Computed values

crystal, space group, case, theory, remark, ΔE_sub [eV]
CsLiFeS2, Cmme, "Br at the S position, 1 in 12", N12, doubtful: it includes the strain energy of another functional's geometry, 0.50
Cu2HgSnTe4, I-42m, "S substituting for Te, 1 in 16", hybrid DFT (HSE06), -, -0.02
TiPt9Pd2, P4/mmm, "Ag at the Pd position, 1 in 4", DFT (PBEsol), -, 0.22
C14 Laves phase TaCo2, -, "Sn at the Co position (site 2 of 2), 1 in 24", DFT (PBEsol), -, 0.92
VNiP, P-62m, "O at the P position (3-fold site), 1 in 9", hybrid DFT (HSE06), -, 2.11
AgAl6, R-3m, "Li at the Ag position, 1 in 4", PET-OMat-S (machine-learned potential), -, -0.53
BaAg2Bi2, P-1, "Zn at the Ag position (6-fold site), 1 in 12", hybrid DFT (HSE06), -, -0.19
Sr2InSbO6, C2/m, "N at the O position (3-fold site), 1 in 18", hybrid DFT (HSE06), doubtful: it includes the strain energy of another functional's geometry, 5.16
ordered K0.5Na0.5SrCl3, R3, "Ba at the K position, 1 in 4", DFT (PBEsol), -, 0.83
Sc2TiB6, P-31m, "Lu at the Sc position, 1 in 12", PET-MAD-S 1.6 (machine-learned potential), -, 0.62
La2CuGa4Al3, C222, "In substituting for Al (5-fold site), 1 in 9", r2SCAN+SOC, -, 0.32
MgCdS2, P3m1, "In substituting for Cd (site 2 of 3), 1 in 9", DFT (r2SCAN), -, 1.26
NbWIrO9, P3, "N at the O position (next to 1 Ir and 1 W), 1 in 27", DFT (r2SCAN), -, 3.10
1T-hafnium diselenide, P-3m1, "La at the Hf position, 1 in 9", rVV10, -, 0.06
Ba8AuN2, P-1, "C at the N position, 1 in 6", AM05, doubtful: it includes the strain energy of another functional's geometry, 3.55
hexagonal perovskite barium nickelate, -, "As at the Ni position, 1 in 6", DFT (PBEsol), -, -1.48